{"compound": "CuPdSr₄Zn₂", "space_group": "P6̄, No. 174", "method": "HSE06", "remark": "doubtful: it includes the strain energy of another functional's geometry", "energy relative to the P-6m2 order [meV/atom]": 1.477}
{"compound": "Li2Ba2AsBi", "space_group": "Ama2", "method": "BEEF-vdW", "remark": "doubtful: it includes the strain energy of another functional's geometry", "energy relative to the P-6m2 order [meV/atom]": -2.085}
{"compound": "Br₄H₂LuSc", "space_group": "P6̄2m, No. 189", "method": "rev-vdW-DF2", "energy relative to the P-6m2 order [meV/atom]": -1.715}
{"compound": "CaLaGdCu6", "space_group": "P63/mmc", "method": "HISS", "remark": "doubtful: it includes the strain energy of another functional's geometry", "energy relative to the P-6m2 order [meV/atom]": -2.562}
{"compound": "CCr₂N", "space_group": "Ama2, No. 40", "method": "LDA", "remark": "doubtful: it includes the strain energy of another functional's geometry", "energy relative to the P-6m2 order [meV/atom]": 9.262}
{"compound": "LiSr2AgP2", "space_group": "Pmma", "method": "PET-OMat-S (machine-learned potential)", "energy relative to the P-6m2 order [meV/atom]": 0.342}
{"compound": "AlGaMg₄Pd₂", "space_group": "P6̄2m, No. 189", "method": "PBEsol", "energy relative to the P-6m2 order [meV/atom]": -2.347}
{"compound": "La₂NiPdPt₈", "space_group": "P6₃/mmc, No. 194", "method": "HSE06", "remark": "doubtful: it includes the strain energy of another functional's geometry", "energy relative to the P-6m2 order [meV/atom]": -0.062}
{"compound": "FHLa₂S₂", "space_group": "Pmma, No. 51", "method": "PET-MAD-S 1.6+D3(BJ) (machine-learned potential)", "energy relative to the P-6m2 order [meV/atom]": 3.562}
{"compound": "HfSn₂Ti₃", "space_group": "P3m1, No. 156", "method": "rSCAN", "remark": "doubtful: it includes the strain energy of another functional's geometry", "energy relative to the P-6m2 order [meV/atom]": -35.17}
{"compound": "CN₂Zr₃", "space_group": "P3̄m1, No. 164", "method": "WC", "remark": "doubtful: it includes the strain energy of another functional's geometry", "energy relative to the P-6m2 order [meV/atom]": -0.506}
{"compound": "AlInZr₄", "space_group": "Cm, No. 8", "method": "HSE06", "remark": "doubtful: it includes the strain energy of another functional's geometry", "energy relative to the P-6m2 order [meV/atom]": -4.900}
{"compound": "Ca2AgAuAs2", "space_group": "Pmma", "method": "PBEsol", "energy relative to the P-6m2 order [meV/atom]": 3.458}
{"compound": "BiIn₂Ni₃", "space_group": "P6/mmm, No. 191", "system": "P6/mmm-ordered, unlike-pair fraction 67%", "method": "OFR2", "remark": "doubtful: it includes the strain energy of another functional's geometry", "energy relative to the P-6m2 order [meV/atom]": 24.36}